{"formula": "C7H6CuIN4", "sg": "No. 2", "xc": "r2SCAN+rVV10", "electron effective mass [mₑ]": 4.90}
{"formula": "Bi2Ag2Ca", "sg": "No. 63", "xc": "r2SCAN+rVV10", "B_0 [GPa]": 49}